Simulation summary

## amorphous In-Ga-Zn oxide (In:Ga:Zn = 2:1:3), Ga atom (bonded to 4 O at 1.83 to 1.87 Å) (the higher in coupling of 2 such), defect-free, quenched sample 4
LAK on r2SCAN geometries results
remark: such values missed their lab check; a learned potential made the glass
⁷¹Ga NMR quadrupolar coupling parameter C_Q: 14.5 MHz

## amorphous mixed oxide of indium, gallium and zinc in the atomic proportions 1:3:6, O atom (bonded to 1 In, 2 Ga and 1 Zn; 2.85 Å from the defect) at an O vacancy holding two H (charge +2; as one H on metal and a hydroxyl; the missing O was bonded to 2 Ga and 1 Zn; nearest metals Ga at 1.8 Å, Ga at 1.9 Å, Zn at 2.6 Å, Zn at 3.2 Å and Ga at 3.4 Å)
LAK on r2SCAN geometries results
remark: such values missed their lab check; a learned potential made the glass
oxygen-17 quadrupolar coupling C_Q: -4.04 MHz

## GaN, nearest-neighbor As_N–Be_Ga pair, charge 0, spin 1/2, about Cs symmetry, nucleus: Be with 3 N at 1.73 Å and 1 As at 2.28 Å, part of the defect, 2.28 Å from the atom with the most spin
r2SCAN on HSE06 geometries results
⁹Be isotropic hyperfine interaction constant a: 3.69 MHz
⁹Be anisotropic hyperfine parameter b (A∥ = a + 2b): -1.38 MHz
C_Q(⁹Be): 1.51 MHz
local spin population from Voronoi analysis: 0.067 electrons

## Mo(C6H6) on Mo(110) with 11.4 preadsorbed O atoms per nm², slab cell with a surface area of 1.75 nm²
rev-vdW-DF2 results
remark: the layer rearranges into a higher form than its reference, and a lower one may exist; the layer has a lower arrangement that the search missed
minimum Mo-Mo bond length between adsorbate and surface: 2.54 Å
largest Mo-C bond length inside the adsorbate: 2.39 Å
largest C-C bond length inside the adsorbate: 1.43 Å